Crystal & Space group & Case & Functional & Result & measured \\
\hline
B1 HfN & - & - & DFT (r2SCAN) & shear modulus 166 GPa; E 416 GPa & shear modulus = 141 GPa (isotropic average), Young's modulus = 498 GPa (rock salt, orientation average from single-crystal elastic constants) \\
O$_5$Pb$_2$U & C2/c & - & DD-RSH-CAM with spin-orbit coupling & offset of the lowest direct gap above the band gap calculated with DD-RSH-CAM 0.07 eV & - \\
Al$_8$C$_3$N$_4$ & R$\bar{3}$m & neutral V$_{\mathrm{N}}$ center, N-rich regime & DFT (r2SCAN) & E$_{form}$ 4.40 eV & - \\
GeS$_{27}$Zn$_{26}$ & F$\bar{4}$3m & - & r²SCANh & computed band-gap energy 1.88 eV & - \\